crystal  space group  case  theory  remark  result
In2AlP3  I-4m2  (116) surface, ending in In2AlP3 over In2AlP3  r2SCAN meta-GGA  -  offset of the empty surface band minimum below the bulk CBM 0.30 eV; directionally averaged tensile surface stress 0.5 N/m
KNaNdNbO5(1 0 1) surface  No. 129  terminated by half a plane of Na over half a plane of Na and 2 O  r2SCAN meta-GGA  4f levels left out  offset of the empty surface band minimum below the bulk CBM 0.15 eV; directionally averaged tensile surface stress -0.3 N/m
LiSr3SbO6(11-20) surface  No. 167  terminated by 2 Sr over 2 O  r2SCAN meta-GGA  -  offset of the empty surface band minimum below the bulk CBM 0.94 eV; directionally averaged tensile surface stress 0.7 N/m
CsNbN2(1 1 0) surface  No. 227  terminated by half a plane of N over CsNbN  r2SCAN meta-GGA  -  offset of the empty surface band minimum below the bulk CBM 1.60 eV; directionally averaged tensile surface stress 0.5 N/m
Sr2H3I(10-10) surface  No. 164  terminated by half a plane of HI over SrH  r2SCAN meta-GGA  -  offset of the empty surface band minimum below the bulk CBM 0.34 eV; directionally averaged tensile surface stress 0.0 N/m
T-YTaO4(1 0 1) surface  -  terminated by O over Y  r2SCAN meta-GGA  -  offset of the empty surface band minimum below the bulk CBM 0.29 eV; directionally averaged tensile surface stress 3.0 N/m
C20H26CoF8N4O10(1 1 0) surface  No. 2  terminated by H (out of C2OH) over C (out of C2OH), 2 H (out of FH2), HN (out of H2N), CH (out of COH), C, OH (out of OFH), CN, half a plane of H and CF and, on the other side, terminated by half a plane of H over F (out of OFH), O (out of COH), H (out of H2N), F (out of FH2), COH (out of C2OH), O, CoC2, O, C2O (out of C2OH) and FH2  r2SCAN+rVV10  -  offset of the empty surface band minimum below the bulk CBM 0.42 eV; average tensile surface stress (τ11 + τ22)/2 0.1 N/m
SiAsSe3(10-17) surface  No. 148  terminated by Se over Se (out of SiSe), Si (out of SiSe), Se, As and Se  r2SCAN+rVV10  -  offset of the empty surface band minimum below the bulk CBM 0.13 eV; directionally averaged tensile surface stress 0.2 N/m
C8H8Cu2N8(0 1 1) surface  No. 14  terminated by Cu (out of Cu2C2N) over C, N, N2H, H, CuC2N (out of Cu2C2N) and N  r2SCAN+rVV10  -  offset of the empty surface band minimum below the bulk CBM 0.12 eV; directionally averaged tensile surface stress 0.1 N/m
C12H12BN8Tl(1 0 0) surface  No. 2  terminated by Tl over H  r2SCAN+rVV10  -  offset of the empty surface band minimum below the bulk CBM 0.53 eV; directionally averaged tensile surface stress 0.2 N/m
CaZn2N2(01-11) surface  No. 164  terminated by N over CaZn2  r2SCAN meta-GGA  -  offset of the empty surface band minimum below the bulk CBM 0.49 eV; directionally averaged tensile surface stress 0.8 N/m
Ca3SiN3F(0 1 0) surface  No. 15  terminated by 2 Ca over 2 N  r2SCAN meta-GGA  -  offset of the empty surface band minimum below the bulk CBM 1.37 eV; directionally averaged tensile surface stress 1.3 N/m